- anatase titania (space group I4_1/amd), Ag diffusing interstitially, path: the lowest for long-range travel, charge +2: HSE06 (remark: the supercell may bias an open shell's anisotropy; not checked against measurements) minimum eigenvalue of ΔP_ij = P_ij(saddle) − ⟨P_ij(ground state)⟩, averaged over orientations, P being the elastic dipole tensor (positive for expansion) -6.9 eV, ΔP_2 (ΔP_1 ≤ ΔP_2 ≤ ΔP_3), principal values of the saddle-point elastic dipole minus the orientation-averaged ground-state dipole, positive = expansive 6.1 eV, largest principal value of the saddle-point elastic dipole tensor relative to the orientationally averaged ground-state dipole tensor (positive for lattice expansion) 13.4 eV
- zinc blende gallium(III) arsenide, N diffusing interstitially, path: the lowest for long-range travel, charge -1: PBEsol (remark: the same calculation in r2SCAN missed its lab check) minimum eigenvalue of ΔP_ij = P_ij(saddle) − ⟨P_ij(ground state)⟩, averaged over orientations, P being the elastic dipole tensor (positive for expansion) -2.8 eV, ΔP_2 (ΔP_1 ≤ ΔP_2 ≤ ΔP_3), principal values of the saddle-point elastic dipole minus the orientation-averaged ground-state dipole, positive = expansive 4.4 eV, largest principal value of the saddle-point elastic dipole tensor relative to the orientationally averaged ground-state dipole tensor (positive for lattice expansion) 5.2 eV
- calcium difluoride (space group Fm-3m), He diffusing interstitially, path: the lowest for long-range travel, charge 0: PBEsol (remark: not checked against measurements) minimum eigenvalue of ΔP_ij = P_ij(saddle) − ⟨P_ij(ground state)⟩, averaged over orientations, P being the elastic dipole tensor (positive for expansion) 2.7 eV, ΔP_2 (ΔP_1 ≤ ΔP_2 ≤ ΔP_3), principal values of the saddle-point elastic dipole minus the orientation-averaged ground-state dipole, positive = expansive 3.0 eV, largest principal value of the saddle-point elastic dipole tensor relative to the orientationally averaged ground-state dipole tensor (positive for lattice expansion) 5.1 eV
- rock-salt TiN (space group Fm-3m), Mn migration by the vacancy mechanism, path: the lowest for long-range travel, on Ti's site, paired with a vacancy of Ti: PBEsol (remark: a rival form or path lies close; not checked against measurements) minimum eigenvalue of ΔP_ij = P_ij(saddle) − ⟨P_ij(ground state)⟩, averaged over orientations, P being the elastic dipole tensor (positive for expansion) 4.7 eV, ΔP_2 (ΔP_1 ≤ ΔP_2 ≤ ΔP_3), principal values of the saddle-point elastic dipole minus the orientation-averaged ground-state dipole, positive = expansive 14.4 eV, largest principal value of the saddle-point elastic dipole tensor relative to the orientationally averaged ground-state dipole tensor (positive for lattice expansion) 21.9 eV
- CuAu-I ordered In0.5Ga0.5As (space group P-4m2), Pd diffusing interstitially, an ordered alloy, path: the lowest for long-range travel within one plane, charge 0: HSE06 (remark: a rival form or path lies close; not checked against measurements) minimum eigenvalue of ΔP_ij = P_ij(saddle) − ⟨P_ij(ground state)⟩, averaged over orientations, P being the elastic dipole tensor (positive for expansion) 0.0 eV, ΔP_2 (ΔP_1 ≤ ΔP_2 ≤ ΔP_3), principal values of the saddle-point elastic dipole minus the orientation-averaged ground-state dipole, positive = expansive 1.4 eV, largest principal value of the saddle-point elastic dipole tensor relative to the orientationally averaged ground-state dipole tensor (positive for lattice expansion) 3.8 eV
- bixbyite scandium(III) oxide, Ti–vacancy pair moving on the Sc sublattice, path: the lowest for long-range travel, charge -2: PBEsol (remark: a rival form or path lies close; not checked against measurements) minimum eigenvalue of ΔP_ij = P_ij(saddle) − ⟨P_ij(ground state)⟩, averaged over orientations, P being the elastic dipole tensor (positive for expansion) -4.8 eV, ΔP_2 (ΔP_1 ≤ ΔP_2 ≤ ΔP_3), principal values of the saddle-point elastic dipole minus the orientation-averaged ground-state dipole, positive = expansive 6.1 eV, largest principal value of the saddle-point elastic dipole tensor relative to the orientationally averaged ground-state dipole tensor (positive for lattice expansion) 16.1 eV
- Si2N2O (space group Cmc21), Hf migration by the interstitial mechanism, path: the lowest for long-range travel along one line, charge +2: r²SCAN (remark: the supercell may bias an open shell's anisotropy; not checked against measurements) minimum eigenvalue of ΔP_ij = P_ij(saddle) − ⟨P_ij(ground state)⟩, averaged over orientations, P being the elastic dipole tensor (positive for expansion) -2.6 eV, ΔP_2 (ΔP_1 ≤ ΔP_2 ≤ ΔP_3), principal values of the saddle-point elastic dipole minus the orientation-averaged ground-state dipole, positive = expansive 4.0 eV, largest principal value of the saddle-point elastic dipole tensor relative to the orientationally averaged ground-state dipole tensor (positive for lattice expansion) 7.3 eV
- niobium metal (space group Im-3m), vanadium–vacancy pair moving on the Nb sublattice, path: the lowest for long-range travel: RPBE (remark: an unconfirmed saddle; the same calculation in PBEsol missed its lab check) minimum eigenvalue of ΔP_ij = P_ij(saddle) − ⟨P_ij(ground state)⟩, averaged over orientations, P being the elastic dipole tensor (positive for expansion) -2.4 eV, ΔP_2 (ΔP_1 ≤ ΔP_2 ≤ ΔP_3), principal values of the saddle-point elastic dipole minus the orientation-averaged ground-state dipole, positive = expansive 4.2 eV, largest principal value of the saddle-point elastic dipole tensor relative to the orientationally averaged ground-state dipole tensor (positive for lattice expansion) 4.2 eV
- WC-type tantalum mononitride, W–vacancy pair moving on the Ta sublattice, path: the lowest for long-range travel along one line: r²SCAN (remark: a rival form or path lies close; not checked against measurements) minimum eigenvalue of ΔP_ij = P_ij(saddle) − ⟨P_ij(ground state)⟩, averaged over orientations, P being the elastic dipole tensor (positive for expansion) -1.6 eV, ΔP_2 (ΔP_1 ≤ ΔP_2 ≤ ΔP_3), principal values of the saddle-point elastic dipole minus the orientation-averaged ground-state dipole, positive = expansive 6.7 eV, largest principal value of the saddle-point elastic dipole tensor relative to the orientationally averaged ground-state dipole tensor (positive for lattice expansion) 15.9 eV
- cubic zinc(II) sulfide, Sn–vacancy pair moving on the Zn sublattice, path: the lowest for long-range travel, charge 0: PBEsol (remark: a rival form or path lies close; not checked against measurements) minimum eigenvalue of ΔP_ij = P_ij(saddle) − ⟨P_ij(ground state)⟩, averaged over orientations, P being the elastic dipole tensor (positive for expansion) -1.5 eV, ΔP_2 (ΔP_1 ≤ ΔP_2 ≤ ΔP_3), principal values of the saddle-point elastic dipole minus the orientation-averaged ground-state dipole, positive = expansive 2.7 eV, largest principal value of the saddle-point elastic dipole tensor relative to the orientationally averaged ground-state dipole tensor (positive for lattice expansion) 4.3 eV
- ferroelectric orthorhombic hafnium dioxide, S–vacancy pair moving on the O sublattice, path: the lowest for long-range travel along one line, charge 0: PBEsol (remark: a rival form or path lies close; not checked against measurements) minimum eigenvalue of ΔP_ij = P_ij(saddle) − ⟨P_ij(ground state)⟩, averaged over orientations, P being the elastic dipole tensor (positive for expansion) -2.1 eV, ΔP_2 (ΔP_1 ≤ ΔP_2 ≤ ΔP_3), principal values of the saddle-point elastic dipole minus the orientation-averaged ground-state dipole, positive = expansive 14.6 eV, largest principal value of the saddle-point elastic dipole tensor relative to the orientationally averaged ground-state dipole tensor (positive for lattice expansion) 19.9 eV
- cubic yttrium(III) oxide, Ni diffusing interstitially, path: the lowest for long-range travel, charge +2: PBEsol (remark: the supercell may bias an open shell's anisotropy; not checked against measurements) minimum eigenvalue of ΔP_ij = P_ij(saddle) − ⟨P_ij(ground state)⟩, averaged over orientations, P being the elastic dipole tensor (positive for expansion) -4.7 eV, ΔP_2 (ΔP_1 ≤ ΔP_2 ≤ ΔP_3), principal values of the saddle-point elastic dipole minus the orientation-averaged ground-state dipole, positive = expansive 4.8 eV, largest principal value of the saddle-point elastic dipole tensor relative to the orientationally averaged ground-state dipole tensor (positive for lattice expansion) 6.6 eV
- rutile GeO2 (space group P42/mnm), Be migration by the interstitial mechanism, path: the lowest for long-range travel along one line, charge +2: r²SCAN (remark: not checked against measurements) minimum eigenvalue of ΔP_ij = P_ij(saddle) − ⟨P_ij(ground state)⟩, averaged over orientations, P being the elastic dipole tensor (positive for expansion) -3.1 eV, ΔP_2 (ΔP_1 ≤ ΔP_2 ≤ ΔP_3), principal values of the saddle-point elastic dipole minus the orientation-averaged ground-state dipole, positive = expansive 0.4 eV, largest principal value of the saddle-point elastic dipole tensor relative to the orientationally averaged ground-state dipole tensor (positive for lattice expansion) 3.3 eV
- zinc-blende ZnSe (space group F-43m), Na migration by the interstitial mechanism, path: the lowest for long-range travel, charge +1: r²SCAN (remark: not checked against measurements) minimum eigenvalue of ΔP_ij = P_ij(saddle) − ⟨P_ij(ground state)⟩, averaged over orientations, P being the elastic dipole tensor (positive for expansion) -2.0 eV, ΔP_2 (ΔP_1 ≤ ΔP_2 ≤ ΔP_3), principal values of the saddle-point elastic dipole minus the orientation-averaged ground-state dipole, positive = expansive 4.9 eV, largest principal value of the saddle-point elastic dipole tensor relative to the orientationally averaged ground-state dipole tensor (positive for lattice expansion) 4.9 eV
- α-aluminium oxide (space group R-3c), S–vacancy pair moving on the O sublattice, path: the lowest for long-range travel within one plane, charge 0: DD-r2SCAN (remark: a rival form or path lies close; not checked against measurements) minimum eigenvalue of ΔP_ij = P_ij(saddle) − ⟨P_ij(ground state)⟩, averaged over orientations, P being the elastic dipole tensor (positive for expansion) 1.8 eV, ΔP_2 (ΔP_1 ≤ ΔP_2 ≤ ΔP_3), principal values of the saddle-point elastic dipole minus the orientation-averaged ground-state dipole, positive = expansive 10.2 eV, largest principal value of the saddle-point elastic dipole tensor relative to the orientationally averaged ground-state dipole tensor (positive for lattice expansion) 11.8 eV
- periclase (magnesia), S–vacancy pair moving on the O sublattice, path: the lowest for long-range travel, charge +2: r²SCAN (remark: not checked against measurements) minimum eigenvalue of ΔP_ij = P_ij(saddle) − ⟨P_ij(ground state)⟩, averaged over orientations, P being the elastic dipole tensor (positive for expansion) -2.1 eV, ΔP_2 (ΔP_1 ≤ ΔP_2 ≤ ΔP_3), principal values of the saddle-point elastic dipole minus the orientation-averaged ground-state dipole, positive = expansive 5.7 eV, largest principal value of the saddle-point elastic dipole tensor relative to the orientationally averaged ground-state dipole tensor (positive for lattice expansion) 16.5 eV
- c-boron nitride, Sn–vacancy pair moving on the B sublattice, path: the lowest for long-range travel, charge -2: PBEsol (remark: not checked against measurements) minimum eigenvalue of ΔP_ij = P_ij(saddle) − ⟨P_ij(ground state)⟩, averaged over orientations, P being the elastic dipole tensor (positive for expansion) -9.5 eV, ΔP_2 (ΔP_1 ≤ ΔP_2 ≤ ΔP_3), principal values of the saddle-point elastic dipole minus the orientation-averaged ground-state dipole, positive = expansive -1.3 eV, largest principal value of the saddle-point elastic dipole tensor relative to the orientationally averaged ground-state dipole tensor (positive for lattice expansion) 18.6 eV
- Ni (space group Fm-3m), Ga migration by the vacancy mechanism, path: the lowest for long-range travel, on Ni's site, paired with a vacancy of Ni: RPBE (remark: this method missed its lab check) minimum eigenvalue of ΔP_ij = P_ij(saddle) − ⟨P_ij(ground state)⟩, averaged over orientations, P being the elastic dipole tensor (positive for expansion) -0.9 eV, ΔP_2 (ΔP_1 ≤ ΔP_2 ≤ ΔP_3), principal values of the saddle-point elastic dipole minus the orientation-averaged ground-state dipole, positive = expansive 0.0 eV, largest principal value of the saddle-point elastic dipole tensor relative to the orientationally averaged ground-state dipole tensor (positive for lattice expansion) 7.4 eV